GaS monolayer, free-standing, with one top-side S point vacancy and one Hf atom
functional: rev-vdW-DF2 on r2SCAN+rVV10 geometries
remark: not checked against measurements; assumes that the spin changes freely; leaving the opening costs more; a lower state that displaces an atom of the sheet isn't counted
activation energy for penetration of the sheet from its lowest-energy site: 2.66 eV